{"compound": "MnCo₃Ga₂", "space_group": "P3̄m1", "method": "PBEsol+DMFT", "maximum dynamically screened moment of a d shell in the paramagnetic state [μB]": 3.369, "largest instantaneous d-electron local moment [μB]": 3.564}
{"compound": "Ca₂Pd₄Ga₃Sb", "space_group": "P4̄m2", "system": "neutral missing palladium atom (site 2 of 3), 30-atom cell", "method": "DFT-r2SCAN", "average outward movement of the atoms coordinating the defect site [Å]": -0.225, "max. displacement of host atoms [Å]": 0.237}
{"compound": "scandium oxyiodide", "system": "fluorine dopant on an oxygen site (site 2 of 2) in a sheet, 1 in 8", "method": "SCAN+rVV10", "remark": "doubtful: the moment doesn't fit the electron count, so bands are partly filled on this k-mesh", "net spin magnetization integrated over the cell [μB]": 0.568, "largest single-site spin moment (m_max) [μB]": 0.118}
{"compound": "RbPt₂Se₂S", "space_group": "C2/m", "method": "DFT-HSE06", "calculated band gap E_g [eV]": 1.77}
{"compound": "Sn4GeSi3", "space_group": "R3m", "system": "neutral Si vacancy (next to 3 Si and 1 Sn), 32-atom cell", "method": "DFT-PBEsol", "average outward movement of the atoms coordinating the defect site [Å]": -0.474, "max. displacement of host atoms [Å]": 2.006}
{"compound": "ordered GeS₀.₅Se₀.₅", "space_group": "P3m1", "system": "neutral sulfur antisite on the selenium site (site 1 of 3), 48-atom cell, from the pure elements", "method": "DFT (LDA)", "remark": "doubtful: it includes the strain energy of another functional's geometry", "ΔE_f [eV]": -0.18}
{"compound": "Y2PtAl", "space_group": "P4/mmm", "method": "r²SCAN+D3(BJ)+SOC", "mean atomic volume [A^3/atom]": 21.9}
{"compound": "V₆Cr₅Al", "space_group": "C2/m", "system": "titanium dopant on a vanadium site (next to 1 Al, 7 Cr and 6 V), 1 in 12", "method": "DFT-r2SCAN", "average DOS within approximately ±0.4 eV of the Fermi level [states/eV per atom]": 0.942}
{"compound": "SnHgSe₂", "space_group": "R3m", "method": "r²SCAN+D3(BJ)", "mean atomic volume [A^3/atom]": 30.1}
{"compound": "Ti2InAl", "space_group": "P4/mmm", "system": "Mo substituting for Ti, 1 in 16", "method": "WC", "average DOS within approximately ±0.4 eV of the Fermi level [states/eV per atom]": 0.814}
{"compound": "Zr₅NO₂", "space_group": "C2/c", "system": "(110) surface, 9.8 Å film", "method": "DFT-PBEsol", "E_vac − E_F [eV]": 3.16}
{"compound": "In₅NP₄", "space_group": "I4̄", "system": "neutral nitrogen antisite on the phosphorus site, 30-atom cell, from the pure elements", "method": "N12", "remark": "doubtful: it includes the strain energy of another functional's geometry", "ΔE_f [eV]": 1.74}
{"compound": "SrY₂Te₄", "space_group": "Cmcm", "method": "DFT-PBEsol", "mean atomic volume [A^3/atom]": 33.2}
{"compound": "KLaTi₂O₆", "space_group": "P4/mmm", "system": "chlorine dopant on an oxygen site (site 3 of 3), 1 in 24", "method": "r²SCAN+rVV10", "calculated largest eigenvalue gap in the neighborhood of the Fermi level [eV]": 2.397, "calculated energy gap between occupied and unoccupied states [eV]": 0.000}
{"compound": "Pd13Ni2", "space_group": "P-1", "system": "(100) surface, 9.3 Å film", "method": "DFT-r2SCAN", "nearest-neighbor distance averaged over all atoms [Å]": 2.626, "slab thickness between the outermost nuclei [Å]": 8.668, "minimum interatomic distance [Å]": 2.521}
{"compound": "PtNiCuAl", "space_group": "Pmmm", "method": "DFT-PBEsol", "average DOS within approximately ±0.4 eV of the Fermi level [states/eV per atom]": 0.322}